CdCu₂SiSe₄ [Pmn2₁, orthorhombic], element: Cu
functional: r²SCAN, initial state alone
mean initial-state Cu 2p3/2 core-level binding energy: 931.19 eV
site-to-site spread (max − min) of Cu 2p3/2 binding energies in the initial-state approximation: 0.00 eV